r2SCAN meta-GGA run on GaCoMnCr [#216] finished: average Bader charge of Cr = 0.41 e, average Bader charge of Mn = 0.27 e, average Bader charge of Co = -0.44 e, average Bader charge of Ga = -0.23 e
r2SCAN+rVV10 run on C14H10N2NiO4S4 [#2] finished: number of electrons in occupied 2p states per C atom = 2.4, carbon 2p band centre (filled states only, valence band top at zero) = -6.31 eV, number of electrons in occupied 2p states per O atom = 4.6, oxygen 2p band centre (filled states only, valence band top at zero) = -4.58 eV, number of electrons in occupied 3p states per S atom = 4.3, sulfur 3p band centre (filled states only, valence band top at zero) = -2.98 eV
r2SCAN meta-GGA run on Co4Hf2ScSi4 [#71] finished: Sc local moment = -0.12 μ_B, Co local moment = 0.51 μ_B
r2SCAN+U+rVV10 run on Fe2NaI2Br6 [#2] finished: electric field gradient Vzz at I = 55.1 ×10²¹ V/m², ηQ(I) = 0.92, unsigned quadrupole coupling constant (QCC) of I = 916 MHz, maximum iodine nuclear quadrupole resonance (NQR) frequency = 245 MHz
r2SCAN meta-GGA run on LaAuGa6 [P4/mmm] finished: shear modulus of elasticity = 38.2 GPa, modulus of elasticity = 99.4 GPa, Poisson's ratio = 0.30, theoretical density = 7.95 g/cm3, inverse volume compressibility = 83.0 GPa, universal anisotropy factor AU = 0.50
r2SCAN meta-GGA run on GaPdSr [#57] finished: Bader volume averaged over Sr sites = 20.4 Å³, Bader volume averaged over Pd sites = 26.2 Å³, Bader volume averaged over Ga sites = 21.6 Å³
r2SCAN meta-GGA run on ZnAuMg6 [#139] finished: unscreened Drude plasma frequency ħω_p = 7.43 eV, smallest principal value of unscreened ħω_p = 7.19 eV, lowest bulk plasmon energy = 10.97 eV, plasmonic figure of merit −ε′/ε″ at 633 nm = 2.1, absorptance averaged over the solar spectrum in the opaque limit = 14 %, visible light transmission (VLT) through a 10 nm film = 21 %
r2SCAN meta-GGA run on Sr4InGe3 [Pmm2] finished: plasma energy ħω_p = 2.27 eV, rms band velocity at the Fermi level = 5.23 ×10⁵ m/s, λ × ρ0 = 51.9 ×10⁻¹⁶ Ω m², ωp,min = 0.56 eV, largest principal plasma frequency = 3.05 eV, ρλ along the most favorable axis = 27.2 ×10⁻¹⁶ Ω m²